According to r2SCAN, H_i defect in amorphous Al-Sn-Zn oxide, cation ratio Al:Sn:Zn = 1:2:4 (charge: -1, geometry: hydroxyl, O–Al: 1.92 Å, O–Zn: 1.97 Å, H to next O: 1.66 Å) (remark: a learned potential made the glass; this method's wavenumbers just missed their lab check) has a harmonic O–H bond-stretching wavenumber of 3291 cm^-1, an O-H bond length of 0.983 angstrom and a net charge on H by Bader partitioning of 0.60 e.
At the r2SCAN level, interstitial H in amorphous In-Sn-Zn oxide (In:Sn:Zn = 4:1:1) (charge +1, as a hydroxyl whose O is bonded to Zn at 2.11 Å, In at 2.19 Å, In at 2.25 Å, with the next O 1.73 Å from H) (remark: a learned potential made the glass; this method's wavenumbers just missed their lab check) shows a harmonic O–H bond-stretching wavenumber of 3228 cm^-1, an O-H bond length of 0.990 angstrom and a net charge on H by Bader partitioning of 0.61 e.
At the r2SCAN level, H_i defect in amorphous In-Si-Zn oxide, cation ratio In:Si:Zn = 3:1:2 (defect charge -1, OH group bound through O to two Zn (2.01, 2.21 Å) and one In (2.18 Å), next-nearest O at 1.53 Å from H) (remark: a learned potential made the glass; this method's wavenumbers just missed their lab check) shows a harmonic O–H bond-stretching wavenumber of 2593 cm^-1, an O-H bond length of 1.023 angstrom and a net charge on H by Bader partitioning of 0.62 e.